Calculated properties

At the RPBE ΔSCF on r2SCAN+rVV10 geometries level, a surface Co atom (bonded to 9 Co, and to 2 O of the adsorbate; 0.2 Å above the adsorbate-free surface's top heavy atom) beside reacted H2O2 (split into 2 × OH (on Co)) on adsorbate-free Co(0001) (θ = 1.19 nm⁻²) (remark: other products may be lower; about the mean of a spin-split line) shows a Co 2p3/2 BE shift from the substrate signal of -0.16 eV.
According to PBEsol ΔSCF on r2SCAN+rVV10 geometries, a surface Co atom (bonded to 7 Si, and to Cl and Ti of the adsorbate; 0.4 Å below the adsorbate-free surface's top heavy atom) beside reacted TiCl4 (split into Cl3Ti (on Co and Si) and Cl (on Co and Si)) on uncovered (111) face of CoSi2 with a terminal silicon–cobalt–silicon trilayer (θ = 0.91 nm⁻²) (remark: its lab check passed, but had no case like this; other products may be lower) has a Co 2p3/2 BE shift from the substrate signal of -0.10 eV.